## Fe3Co2As4 [Cm]
DFT (r2SCAN) results
theoretical density: 7.32 g/cm^3
ΔE vs. competing phases: 131 meV/atom
E_coh: 3.96 eV atom⁻¹
N(E_F): 0.30 per eV per atom

## NaTeOF5 [P1]
DFT (r2SCAN) results
theoretical density: 3.63 g/cm^3
ΔE vs. competing phases: 17 meV/atom
E_coh: 3.51 eV atom⁻¹

## Pt₃GaSi₅ [Pmn2₁, no. 31]
DFT (r2SCAN) results
theoretical density: 9.05 g/cm^3
ΔE vs. competing phases: 104 meV/atom
E_coh: 5.21 eV atom⁻¹
N(E_F): 0.39 per eV per atom

## K₈Sc₉Zr₁₈O₁₈N₁₈ [Cm, no. 8]
DFT (r2SCAN) results
theoretical density: 5.19 g/cm^3
ΔE vs. competing phases: 14 meV/atom
E_coh: 6.49 eV atom⁻¹
N(E_F): 0.06 per eV per atom

## Hf₆SbN₂ [C222₁, no. 20]
DFT (r2SCAN) results
theoretical density: 12.89 g/cm^3
E_coh: 6.65 eV atom⁻¹
N(E_F): 0.293 per eV per atom

## Ba₃Co₄Al₁₇ [Cmmm, no. 65]
DFT (r2SCAN) results
theoretical density: 4.01 g/cm^3
ΔE vs. competing phases: 30 meV/atom
E_coh: 3.96 eV atom⁻¹
N(E_F): 0.26 per eV per atom

## NaLi5Au3Sn3 [P3m1]
r²SCAN+rVV10 results
theoretical density: 7.91 g/cm^3
ΔE vs. competing phases: 14 meV/atom
E_coh: 3.08 eV atom⁻¹
N(E_F): 0.27 per eV per atom

## KNaAl2Te2S2 [C2/c]
r²SCAN+rVV10 results
theoretical density: 3.12 g/cm^3
ΔE vs. competing phases: 40 meV/atom
E_coh: 3.73 eV atom⁻¹